With r2SCANh, we obtain for Sr4GeTe2 (I-42d) a heat of formation of -1.43 eV/atom.

With DFT (r2SCAN), we obtain for MoTaSn$_{16}$Zr$_6$O$_{48}$ (P$\bar{3}$1m) a heat of formation of -2.29 eV/atom.